Simulation summary

## In₄P₂AsSb (space group Pmm2)
LDA results
computed energy separation between the highest filled and lowest empty states: 0.000 eV

## W₃MoS₈ (space group P6̄m2), Ta_{W} (site 1 of 2), doped with 16.7% tantalum
HSE results
remark: doubtful: the moment doesn't fit the electron count, so bands are partly filled on this k-mesh
computed energy separation between the highest filled and lowest empty states: 0.000 eV
net spin magnetization integrated over the cell: 0.873 Bohr magnetons
highest spin magnetic moment among all atomic sites: 0.523 Bohr magnetons

## Sn₃Ge₄Si₃ (space group Cm)
WC results
computed energy separation between the highest filled and lowest empty states: 0.081 eV

## CdZn₂S₃ (space group P3m1), Cu_{Cd}, 1 out of 4
HSE results
computed energy separation between the highest filled and lowest empty states: 0.000 eV

## carbon, two-dimensional crystal, with +1.5% equibiaxial strain applied in the sheet plane
RPBE results
computed energy separation between the highest filled and lowest empty states: 0.000 eV

## CdZn₅O₆ (space group P3m1), Al_{Zn} (site 2 of 5), 1 out of 20
GGA-PBEsol results
computed energy separation between the highest filled and lowest empty states: 0.000 eV

## B20 CoSi (space group P213), Pd substituting for Co, 1 in 16
GGA-PBE results
computed energy separation between the highest filled and lowest empty states: 0.000 eV

## Mg₂SSe (space group R3̄m), neutral Mgᵢ, 28 atoms per supercell
HSE06@PBE results
remark: doubtful
computed energy separation between the highest filled and lowest empty states: 0.489 eV

## TaNbP₂ (space group Cm), neutral Va_{P} (site 2 of 6), 36 atoms per supercell
GGA-PBEsol results
computed energy separation between the highest filled and lowest empty states: 0.000 eV

## Sn₅SiGe₆ (space group P3m1), Sb_{Ge} (site 1 of 6), doped with 16.7% antimony
revTPSS results
computed energy separation between the highest filled and lowest empty states: 0.000 eV

## In₄PAs₂Sb (space group R3m)
rSCAN results
computed energy separation between the highest filled and lowest empty states: 0.000 eV

## WCrSe4 (space group P-6m2), neutral Cr vacancy, 24-atom cell
HSE results
remark: doubtful: the moment doesn't fit the electron count, so bands are partly filled on this k-mesh
computed energy separation between the highest filled and lowest empty states: 0.000 eV
net spin magnetization integrated over the cell: 4.5 Bohr magnetons
highest spin magnetic moment among all atomic sites: 2.575 Bohr magnetons

## BiSb₂Te₃ (space group P3m1), Cl_{Te} (site 2 of 6), 1 out of 18
PBE+D3(BJ) results
computed energy separation between the highest filled and lowest empty states: 0.000 eV

## InAl₃AsSb₃ (space group R3m), Se_{Sb} (next to 1 Al and 3 In), doped with 16.7% selenium
GGA-PBEsol results
computed energy separation between the highest filled and lowest empty states: 0.000 eV

## Cd8S7Se (space group Cmmm), neutral Cd vacancy (site 4 of 4), 32-atom cell
LDA results
computed energy separation between the highest filled and lowest empty states: 0.000 eV

## 4H-Ge (space group P63/mmc), neutral Ge vacancy (site 1 of 2), 32-atom cell
HSEsol results
remark: doubtful: the moment doesn't fit the electron count, so bands are partly filled on this k-mesh
computed energy separation between the highest filled and lowest empty states: 0.000 eV
net spin magnetization integrated over the cell: 0.998 Bohr magnetons
highest spin magnetic moment among all atomic sites: 0.155 Bohr magnetons

## In5P4As (space group R3m), Si substituting for P (site 1 of 4), 1 in 16
GGA-PBEsol results
computed energy separation between the highest filled and lowest empty states: 0.000 eV

## Si5GeN8 (space group Pm), C substituting for N (site 2 of 8), 1 in 16
r2SCAN0 results
computed energy separation between the highest filled and lowest empty states: 3.375 eV
net spin magnetization integrated over the cell: 1 Bohr magnetons
highest spin magnetic moment among all atomic sites: 0.406 Bohr magnetons

## dicesium trisulfide (space group Cmc2₁), As_{S} (7-fold site), doped with 16.7% arsenic
PBEsol0 results
computed energy separation between the highest filled and lowest empty states: 2.003 eV
net spin magnetization integrated over the cell: 1 Bohr magnetons
highest spin magnetic moment among all atomic sites: 0.303 Bohr magnetons

## CdZn₄S₄Te (space group Cm), neutral Te_{S} (site 4 of 4), 30 atoms per supercell
GGA-PBEsol results
computed energy separation between the highest filled and lowest empty states: 0.133 eV

## PbSnSe₂ (space group R3̄m), neutral Seᵢ, 28 atoms per supercell
LDA results
computed energy separation between the highest filled and lowest empty states: 0.000 eV

## ZrTiS₄ (space group P3̄m1), neutral Zrᵢ, +1% biaxial strain in the (0001) plane, 24-atom supercell
revTPSS results
remark: doubtful: the moment doesn't fit the electron count, so bands are partly filled on this k-mesh
computed energy separation between the highest filled and lowest empty states: 0.000 eV

## WMoO₄ (space group P6̄m2), neutral Va_{Mo}, 24 atoms per supercell
PBE+D3(BJ) results
computed energy separation between the highest filled and lowest empty states: 0.000 eV
computed largest eigenvalue gap in the neighborhood of the Fermi level: 0.389 eV

## strontium titanate (space group Pm), Fe_{Ti}, 1 out of 6
GGA-PBE results
computed energy separation between the highest filled and lowest empty states: 0.000 eV

## Na₂Cu₄S₃ (space group C2/m)
r²SCAN results
computed energy separation between the highest filled and lowest empty states: 0.126 eV

## zinc-blende mercury telluride, Au_{Hg}, 1 out of 16
rVV10 results
computed energy separation between the highest filled and lowest empty states: 0.000 eV

## BaSrIn₄As₄ (space group P3̄m1)
GGA-PBE results
computed energy separation between the highest filled and lowest empty states: 0.098 eV

## SnSi2Ge3 (space group Cm), P substituting for Ge (site 6 of 6), 16.7% P
GGA-PBE results
computed energy separation between the highest filled and lowest empty states: 0.000 eV

## ZrHfS₂Se₂ (space group P3̄m1), As_{S}, 1 out of 8
PBE+D3(BJ) results
computed energy separation between the highest filled and lowest empty states: 0.000 eV

## Sn₃Ge₅ (space group P3m1)
LDA results
computed energy separation between the highest filled and lowest empty states: 0.000 eV

## tetragonal InTe (space group I4/mcm), Br substituting for Te, 25% Br
LDA results
computed energy separation between the highest filled and lowest empty states: 0.000 eV

## InGa₃AlSb₅ (space group Cm), neutral Va_{Sb} (next to 4 Ga), 30 atoms per supercell
r²SCAN results
computed energy separation between the highest filled and lowest empty states: 0.000 eV